First-principles data

LiBiS2 (space group R-3m, no. 166)
functional: r²SCAN
E_f: -0.85 eV per atom

MgV2Ga4 (space group I4/mmm, no. 139)
functional: r²SCAN
E_f: -0.28 eV per atom

Mg3VRh4 (space group P4/mmm)
functional: r²SCAN
E_f: -0.50 eV per atom

La2Cu3InSn4 (space group P-4m2, no. 115)
functional: r²SCAN
E_f: -0.46 eV per atom

InRhBr6 (space group C2)
functional: r2SCAN+rVV10
E_f: -0.79 eV per atom

Cs2CuHgBr6 (space group I4/mmm, no. 139)
functional: r2SCAN+rVV10
E_f: -1.16 eV per atom

TiF3 (space group C2/c, no. 15)
functional: r2SCAN+U
E_f: -3.68 eV per atom
measured: TiF3 (R-3c): formation enthalpy = -1435.5 kJ/mol (298.15 K)

Sr2PbSi3O9 (space group P-1)
functional: r²SCAN
E_f: -2.97 eV per atom